PBEsol ΔSCF on r2SCAN geometries predicts that nitrogen substituting for oxygen paired with titanium substituting for hafnium (N_O–Ti_Hf) in HfSiO₄ in I4₁/amd (charge +1, atom: Ti with 7 O at 1.93 to 2.47 Å and 1 N at 2.16 Å, part of the defect) (remark: such values missed their lab check, which had only other elements) has a Ti 2p core-level binding energy shift relative to substitutional Ti on the Hf site in charge state 0 of -0.18 eV.
r2SCAN ΔSCF predicts that a Ti atom (bonded to 3 N at 2.07 to 2.13 Å, 1 O at 2.16 Å and 1 Hf at 3.43 Å; 2.0 Å from the defect's centre; in the electrode's outer plane that the polarization points away from) at an O vacancy (1.4 Å outside the electrode's outer plane that the polarization points away from) in a stack of orthorhombic Hf₀.₅Zr₀.₅O₂ thin film between (111)-oriented TiN electrodes (remark: atoms' shifts narrowly missed their lab check; one small model of the interface; the stack's own moments are left out) has a change in the same atom's Ti 2p binding energy on introducing the defect of -0.20 eV.
r2SCAN ΔSCF predicts that titanium substituting for zirconium paired with an oxygen interstitial (Ti_Zr–Oᵢ) in m-ZrO₂ (charge 0, atom: Ti with 7 O at 1.88 to 2.35 Å, part of the defect) (remark: such values missed their lab check, which had only other elements) has a Ti 2p core-level binding energy shift relative to substitutional Ti on the Zr site in charge state 0 of 0.00 eV, an initial-state component of the Ti 2p XPS chemical shift, referenced to titanium substituting for zirconium in the 0 charge state of 0.04 eV and a final-state component of the Ti 2p CLS (vs. Ti_Zr with q = 0) of -0.04 eV.
PBEsol ΔSCF on r2SCAN geometries predicts that magnesium substituting for indium paired with titanium substituting for indium (Mg_In–Ti_In) in cubic In₂O₃ (charge 0, on the In site with 6 O at 2.18 Å and the In site with 6 O at 2.13 to 2.23 Å, atom: Ti with 6 O at 1.90 to 2.16 Å, part of the defect) (remark: such values missed their lab check, which had only other elements) has a Ti 2p core-level binding energy shift relative to substitutional Ti on the In site in charge state +1 of -0.36 eV.
PBEsol ΔSCF on r2SCAN geometries predicts that a Ti atom (bonded to 2 N at 1.86 Å and 2 O at 1.87 Å; 1.8 Å from the defect's centre; 0.9 Å outside the electrode's outer plane) at a Ti vacancy (in the electrode's outer plane) in a stack of MIM structure with a monoclinic HfO₂(010) dielectric, TiN(001) electrodes and 3.7 × 10¹⁴ cm⁻² of excess O (remark: atoms' shifts narrowly missed their lab check; one small model of the interface; includes a wider rearrangement of the stack; atoms move off their sites) has a change in the same atom's Ti 2p binding energy on introducing the defect of 0.15 eV, a contribution of initial-state effects to the titanium 2p XPS shift compared with the same atom without the defect of -0.32 eV and a screening part of the defect-induced Ti 2p core-level shift (same atom, with vs. without the defect) of 0.47 eV.
HSE06 ΔSCF on r2SCAN geometries predicts that S on C's site next to Ti on Si's site in 4H-SiC in P63mc (4H polytype, charge +2, on the C site with 4 Si at 1.89 Å and the Si site with 4 C at 1.88 to 1.89 Å, atom: Ti with 4 C at 1.97 to 2.25 Å, 1 S at 2.46 Å and 3 Si at 2.62 Å, part of the defect) (remark: such values missed their lab check, which had only other elements) has a Ti 2p core-level binding energy shift relative to substitutional Ti on the Si site in charge state 0 of 0.68 eV.
r2SCAN ΔSCF gives nitrogen substituting for oxygen paired with titanium substituting for hafnium (N_O–Ti_Hf) in HfZrO₄ in Pc (polar orthorhombic phase, Hf and Zr in alternate (001) planes, charge -1, on the O site with 2 Hf at 2.12 to 2.24 Å and 2 Zr at 2.15 to 2.26 Å, atom: Ti with 1 N at 1.90 Å and 6 O at 1.95 to 2.36 Å, part of the defect) (remark: such values missed their lab check, which had only other elements) a Ti 2p core-level binding energy shift relative to substitutional Ti on the Hf site in charge state 0 of -0.85 eV, an initial-state component of the Ti 2p XPS chemical shift, referenced to titanium substituting for hafnium in the 0 charge state of -0.79 eV and a final-state component of the Ti 2p CLS (vs. Ti_Hf with q = 0) of -0.06 eV.
r2SCAN ΔSCF predicts that a Ti atom (bonded to 6 N at 1.98 to 2.37 Å; bonded to the added N; in the electrode's outer plane) at N on O's site (1.9 Å into the amorphous SiO2 from the electrode's outer plane) in a stack of TiN(001)/a-SiO₂/TiN(001) MIM structure with 1.7 added oxygen atoms per nm² (remark: atoms' shifts narrowly missed their lab check; one small model of the interface) has a change in the same atom's Ti 2p binding energy on introducing the defect of 0.19 eV.